First-principles data

Hg7O3Cl2 (Pbcm), +2% biaxial strain in the (001) plane by HSE06 => longest O bond length in the first coordination shell 2.316 Å, lattice strain Δd/d0 of the (001) planes -2.938 %
SnSi5N8 (I-4) by G0W0+BSE => BSE refractive index at 589 nm 2.240
BaOsGeO6 (P312), shear strain of +1.2% between the [1-100] and [11-20] directions by PET-MAD-S 1.6 (machine-learned potential) => strain energy 0.235 meV per atom, shearing stress 0.432 GPa
KLiSn4Br10 (I422), in the KLiSn4I10 lattice by PBEsol => hole effective mass (harmonic mean over directions) 1.788 m₀
Ga5ScN6 (Pmm2), in the Ga5AlN6 lattice by PBEsol => elastic-constant Debye temperature TD 547.7 K
C2H10N2Te5 (P21212) by r2SCAN+D3(BJ) => ρ 4.094 g/cm³, average nearest-neighbor distance ⟨dNN⟩ 1.396 Å, lattice parameter along the a axis 12.28 Å, lattice parameter b 12.50 Å, c lattice constant 3.699 Å, average distance from the Te site to the atoms in its nearest-neighbour shell 1.964 Å
YAlCl6 (C2), +2% isotropic strain within the (001) plane by HSE06+D3 => calculated band gap 5.85 eV
ZrTi2V6 (C2/m) by PBEsol (remark: without LO-TO splitting) => highest Γ-point phonon frequency 249 cm^-1